{"formula": "B2 MnPd", "case": "+2.4% (001) biaxial strain", "xc": "r²SCAN", "remark": "not the ground state; doubtful", "strain energy [meV per atom]": -7.179}
{"formula": "In3Al2P3As2", "sg": "R3m", "case": "at 1 GPa", "xc": "HSE06", "calculated minimum vertical band gap [eV]": 1.548}